| crystal | space group | case | method | result |
|---|---|---|---|---|
| (110) ordered Hf₀.₂Ti₀.₈C surface | I4/mmm | 8.7 Å film | OFR2 | density of states within about 0.2 eV of the Fermi level 0.165 states/eV per atom |
| (0001) CaIrO₃ surface | R-3 | 14.5 Å film | HSE06 | density of states within about 0.2 eV of the Fermi level 0.100 states/eV per atom; spin polarisation near the Fermi level -100 %; largest spin moment on one atom 0.598 μB |
| (0001) TiRh₃ surface | P6₃/mmc | 10.8 Å film | PBEsol | density of states within about 0.2 eV of the Fermi level 0.939 states/eV per atom |
| (10-10) Mo₂CoNi₂Si₄ surface | P-3m1 | 9.8 Å film | HSE06 | density of states within about 0.2 eV of the Fermi level 0.444 states/eV per atom |
| (001) NiZnAs surface | P4/nmm | 22.1 Å film | r²SCAN | density of states within about 0.2 eV of the Fermi level 0.507 states/eV per atom |
| (10-10) RhPdAs surface | P-62m | 16.7 Å film | PBEsol | density of states within about 0.2 eV of the Fermi level 0.363 states/eV per atom |
| (001) YZr₅In₆ surface | Immm | 6.7 Å film | optPBE-vdW | density of states within about 0.2 eV of the Fermi level 1.342 states/eV per atom |
| (0001) Ta₃Te₄ surface | P6₃/m | 7.1 Å film | HISS | density of states within about 0.2 eV of the Fermi level 0.310 states/eV per atom |